First-principles data

r²SCAN with spin–orbit coupling run on Fe2Co3Ge in P-3m1 finished: magnetic polarization J (spin only) = 1.83 T
r²SCAN+U+rVV10 run on rubidium thallium copper bromide RbTlCuBr4 in P2_1, No. 4 finished: Cu spin moment magnitude (with SOC) = 0.44 Bohr magnetons
DFT (r2SCAN) run on YSeO4Cl in C2/m, No. 12 finished: Y-site Vzz = 0.99 ×10²¹ V/m², asymmetry parameter η of the Y EFG tensor = 0.02, Se-site Vzz = -3.91 ×10²¹ V/m², asymmetry parameter η of the Se EFG tensor = 0.97, Cl-site Vzz = 4.60 ×10²¹ V/m², asymmetry parameter η of the Cl EFG tensor = 0.61
DFT (r2SCAN) run on BaY4In5 in P4/mmm finished: minimum Y–In interatomic distance = 3.22 Å, minimum Ba–In interatomic distance = 3.67 Å